{"formula": "ZnGeO₃", "sg": "Cm, monoclinic", "xc": "GGA-PBEsol", "E_form [eV/atom]": -1.5}